Within PBEsol, CdHg2ZnO4 (space group Cmmm) is found to have a volume per atom of 13.1 Å³ per atom.
CdSbS2Cl (space group C2/m) was studied in HSE06, where its unit cell dimension a equals 13.02 Å, its length of lattice vector b equals 3.876 Å, its c lattice constant equals 9.776 Å, its mass density equals 4.492 g/cm³, its average nearest-neighbor distance ⟨d_NN⟩ equals 2.555 Å and its lattice angle β of the conventional cell equals 90.02 degrees.
Within optB88-vdW, Sr4In5La (space group P4/mmm) (remark: doubtful: it includes the strain energy of another functional's geometry) is found to have an E_form of -0.51 eV/atom.
HfNb2AlC2 (space group P63/mmc) was studied in SOGGA, where its volume per atom equals 13.5 Å³ per atom.